Simulation summary

## surface reaction RuCl(CO)3_ads → Ru(CO)3_ads + Cl_ads on single-crystal Ru(0001)
RPBE//rev-vdW-DF2 results
remark: this method puts whole depositions too far uphill
ΔE of reaction with adsorbates at infinite separation: -0.20 eV

## the reaction MoO2(acac)2* + O* → MoO2(CH3C(O)CHC(CH2)O)(acac)* + OH* on Mo(321), acac: acetylacetonate
r2SCAN+rVV10//rev-vdW-DF2 results
remark: this method puts whole depositions too far uphill
ΔE of reaction with adsorbates at infinite separation: -1.22 eV